r2SCAN run on Hf1 N4 Nb1 Y2 (P2/m, No. 10) finished: mean Bader basin volume (Y) = 12.6 Å³, mean Bader basin volume (Hf) = 11.0 Å³, mean Bader basin volume (Nb) = 12.1 Å³, mean Bader basin volume (N) = 13.1 Å³
r2SCAN run on Ca3SiO4Cl2 (P21/c) finished: electrons per atom (filled shells, Si 3p) = 0.9, band centre from the valence band top (filled shells, Si 3p) = -3.31 eV, electrons per atom (filled shells, O 2p) = 5.3, band centre from the valence band top (filled shells, O 2p) = -1.75 eV, electrons per atom (filled shells, Cl 3p) = 5.8, band centre from the valence band top (filled shells, Cl 3p) = -1.98 eV
r2SCAN run on Au3 Sb1 Sr2 (Fmmm, No. 69) finished: interband ε2 (3 eV) = 8.2, interband ε2 (5 eV) = 6.0
r2SCAN run on Br3 La6 Si7 (Pmmn, No. 59) finished: electrons per atom (filled shells, La 5d) = 2.1, band centre from the Fermi level (filled shells, La 5d) = -2.76 eV, electrons per atom (filled shells, La 4f) = 0.2, band centre from the Fermi level (filled shells, La 4f) = -2.12 eV, electrons per atom (filled shells, Si 3p) = 2.8, band centre from the Fermi level (filled shells, Si 3p) = -3.01 eV